Task: estimate the r2SCAN result for RbZr2(PO4)3 (R-3c).
Answer: hole effective mass in the ab plane 2.4 mₑ and c-axis hole effective mass 6.4 mₑ

Q: What does r2SCAN give for monoclinic bismuth magnesium ruthenium oxide Bi₂MgRuO₆ (No. 14)?
A: The effective mass of holes at 23° to the bc-plane normal is 6.0 mₑ, the hole effective mass along the b axis is 17 mₑ and the hole mass 3° off [10−1] is 26 mₑ.

Q: What does r²SCAN+rVV10 give for triclinic C₁₂H₈CdN₂O₅ (No. 2)?
A: The effective mass of holes at 6° to the bc-plane normal is 4.0 mₑ, the hole mass 6° off [011] is 6.8 mₑ and the hole mass 7° off [01−1] is 35 mₑ.

Task: estimate the r²SCAN+rVV10 result for trigonal rubidium lead bismuth antimonide Rb₂Pb₂BiSb (No. 156).
Answer: hole effective mass in the ab plane 0.40 mₑ and c-axis hole effective mass 0.28 mₑ